## Zn$_{3}$Cd$_{2}$MgSe$_{6}$ (P31m)
PET-OMat-S (machine-learned potential) results
ΔH$_{f}$: -0.8 eV atom⁻¹

## Ti$_{2}$ZrHfO$_{8}$ (Imm2), Al dopant on a Ti site (AlTi) (site 2 of 2), 25% Al
PBEsol results
calculated widest DOS gap near the Fermi level E$_{F}$: 2.211 eV
calculated HOMO-LUMO gap: 0.000 eV

## BiSnSbTe$_{4}$ (R3m), 2D slab, 2 layers
r2SCAN+rVV10 results
remark: doubtful
electron affinity (EA): 4.4 eV

## InPN2 (P3m1), sheet, 2 layers
PBE+D3(BJ) results
mean nearest-neighbor separation: 1.811 Å
z$_{max}$ − z$_{min}$ of the atomic positions: 11.01 Å
average layer-to-layer distance: 7.237 Å

## InGaP2 (P3m1), neutral In vacancy, 36-atom cell, from the pure elements
PBE+D3 results
remark: doubtful: it includes the strain energy of another functional's geometry
defect formation enthalpy ΔH$_{f}$: 3.0 eV

## CdMgTe$_{2}$ (P3m1)
LDA results
remark: doubtful: it includes the strain energy of another functional's geometry
ΔH$_{f}$: -0.5 eV atom⁻¹

## TaSi$_{4}$C$_{5}$ (R3m), neutral vacant C site (VC) (site 2 of 5), 40-atom cell, from the pure elements
PBEsol results
defect formation enthalpy ΔH$_{f}$: 0.9 eV

## Ni (Fm-3m), (001) surface, 8.7 Å film
PBE results
remark: doubtful: it includes the strain energy of another functional's geometry
E$_{surf}$: 2.2 J m-2
measured: Ni (Fm-3m): mean surface energy = 1.73 J/m²